formula & symmetry & system & functional & remark & result \\
\hline
stibnite Sb2S3 & - & germanium atom occupying a sulfur lattice site, Wyckoff 4c, CN = 3 (Sb), d_avg = 2.75 Å & G0W0@r2SCAN + r2SCAN+rVV10 relaxation energies & not converged with the cell's size; not checked against measurements & (+2/0) transition level above the valence band 0.97 eV \\
baddeleyite-type HfO2 & - & complex of a lanthanum atom occupying a hafnium lattice site and an yttrium atom occupying a hafnium lattice site, charge -1, spin 1/2, about C1 symmetry, nucleus: O with 1 O at 2.13 Å, 3 Hf at 2.20 to 2.21 Å and 1 Y at 2.46 Å, 2.13 Å from the atom with the most spin & PBEsol on HSE06 geometries & this charge is never the stable one & ¹⁷O A_iso -47.6 MHz; ¹⁷O anisotropic HFCC A_aniso (A∥ = A_iso + 2A_aniso) -55.2 MHz; ¹⁷O quadrupole coupling constant -4.97 MHz; net spin within the atom's Voronoi cell 0.351 electrons \\
oxygen vacancy near the Al2SiO5/GaN(0001) interface & - & at 3.0 Å from interface 1 into amorphous Al2SiO5 (GaN (0001), Ga face, against Al2SiO5), site bonded to 1 Al plus 1 Si & HSE06 & one site in one model; a metastable level; this method missed its lab check & +1/0 CTL relative to the GaN VBM 1.47 eV; E_c − E(+1/0), GaN 1.74 eV; E(+1/0) − E_V, with E_V of amorphous Al2SiO5 2.30 eV; E_CBM(a-Al2SiO5) − ε(+1/0) 3.42 eV \\
HfZrO4 & Pc & F on O's site next to Sc on Hf's site, an ordered alloy, in its lowest form at each charge & HSE06 & not checked against measurements & lowest eigenvalue of the elastic dipole tensor in charge state 0 (positive for lattice expansion) -1.8 eV; intermediate principal elastic dipole component, charge 0 (sign convention: positive = expansive) 1.0 eV; P_1 in the 0 charge state (elastic dipole principal values ordered P_1 ≥ P_2 ≥ P_3, positive for dilatation of the crystal) 2.5 eV \\
clean Ni(100) & - & etch step HF(g) → F (on 2 Ni) + H (on 2 Ni) (HF breaking its H-F bond), surface unit cell of 0.96 nm² & r2SCAN+rVV10 & - & QTAIM charge of the reacting F atom in the transition state -0.69 e; QTAIM charge of the reacting H atom in the transition state 0.34 e \\
gaseous Ir(OOH)Cl2 & - & - & ωB97M-V//ωB97X-D3(BJ) & a ground state's spin is unsure; strong spin-orbit coupling is left out & S–T gap (E_singlet − E_triplet) 1.3 kJ/mol \\
Al2SbAs & P-4m2 & Ge on Sb's site, an ordered alloy & r2SCAN+rVV10 with HSE06 band edges & this method missed its lab check & most positive stable charge 0.00 e; minimum stable charge q_min -1 e \\
silicon (111) surface, fully fluorine-terminated with one F per top Si atom, after adsorbing 6.9 F per nm² & - & removal of one surface atom as SiF4(g), surface unit cell of 1.15 nm² & rev-vdW-DF2//r2SCAN+rVV10 & not checked against measurements; a rebuilt layer, which a real surface needn't reach; an upper bound & removal energy of the most easily removed site found, with surface species providing any ligands 0.69 eV \\
beta-Ga2O3 & - & tungsten atom occupying a gallium lattice site, octahedral Ga site, charge state +2, 1 unpaired electron, no phonon–free-carrier scattering, 1×10²⁰ cm⁻³, direction-averaged & PBEsol (partly with r2SCAN force constants) + T-matrix and Boltzmann transport & the same calculation in r2SCAN missed its lab check on dopants that give free carriers; the defect's scattering is probably a little low; leaves out scattering by the defect's spin or reorientation; probably a little high, from the phonon mesh & lattice thermal conductivity reduction at 300 K 22 %; 300 K thermal resistivity rise due to defects 17 m K/kW \\
rutile GeO2 & P42/mnm & Cr on Ge's site, net spin 1 μB at charge +1 and 2 μB at charge 0 & HSE06 & - & mass-weighted structural difference ΔQ = (Σ m_i ΔR_i²)^½ between charge states +1 and 0 0.90 amu^½ Å; peak atomic displacement for the +1/0 charge-state pair 0.05 angstrom \\
silanol-terminated SiO2 (α-cristobalite, (101) face) with 4.9 single ≡Si–OH sites per nm² & - & surface O atom (bonded to H and Si, and to In of the adsorbate; donating an H bond to O; 0.1 Å below the adsorbate-free surface's top heavy atom) beside intact adsorbed InBr3, coverage = 0.61/nm2 & HSE06 ΔSCF on r2SCAN+rVV10 geometries & its lab check passed, but had no case like this & BE(O 1s) relative to E_vac of the surface prior to adsorption (single-line experimental calibration) 539.29 eV; O 1s BE shift from the substrate signal 1.34 eV \\
the reaction Pt(CH3)2(CO)2(g) + 2 N2O(g) → Pt(s) + 4 CO(g) + 3 H2(g) + 2 N2(g) & - & - & r2SCAN+rVV10//rev-vdW-DF2 & this method missed its lab check, putting depositions too far uphill & ΔE_elec of reaction -0.51 eV; ΔG_rxn (200 °C, each gas at 1 bar) -5.10 eV; ΔG_rxn (300 °C, each gas at 1 bar) -5.88 eV; ΔG_rxn (400 °C, each gas at 1 bar) -6.67 eV \\
layered hexagonal (held flat) ZnO with Cd on 25% of the cation sites & - & clamped to the wurtzite phase's (0001) plane at +1% biaxial strain, one quasi-random Zn36Cd12O48 cell & HSE06 on r2SCAN+rVV10 geometries & not checked against measurements & total energy relative to the wurtzite-structure film 227.6 meV per formula unit \\
clean GaAs(110) & - & W atom (bonded to 6 F, and to As of the surface) of intact adsorbed WF6, coverage = 0.74/nm2 & r2SCAN ΔSCF on r2SCAN+rVV10 geometries & not checked against measurements; less sure for a transition metal in a compound & initial-state contribution to the W 4f7/2 core-level shift relative to W bonded to 6 F in gas-phase WF6 -1.07 eV \\
amorphous In-Ga-Zn-O (In:Ga:Zn = 2:1:3) & - & In atom (with a share of the trapped electrons; neighbours O at 2.08, 2.21, 2.22 and 2.32 Å; nearest metal Zn at 2.71 Å; 2.45 Å from the defect) at an O vacancy holding one H (charge -1; as H on metal; the missing O was bonded to 2 In and 1 Ga; nearest metals Ga at 2.0 Å, In at 2.4 Å, In at 2.4 Å, Zn at 3.1 Å and Ga at 3.1 Å) & HSE06 on r2SCAN geometries & such values missed their lab check, which had only other elements; a learned potential made the glass; it may ionize in a larger cell; metals trap two of the electrons, and in HSE06 such forms are almost never as stable as charge +1; includes a lasting rearrangement of the glass & ¹¹⁵In quadrupolar coupling constant C_Q -176 MHz; asymmetry η_Q of the quadrupole coupling tensor 0.65 \\
ordered AlSb0.125As0.875 & F-43m & chromium atom occupying an aluminum lattice site, ordered alloy, 16e site, 3 As + 1 Sb neighbours at a mean 2.49 Å, pure elements as reservoirs & r2SCAN with HSE06 band edges & not checked against measurements & ΔH_f (E_F = E_VBM + E_g/2) 1.72 eV; thermodynamically stable charge state at E_F = E_VBM + E_g/2 0.00 e \\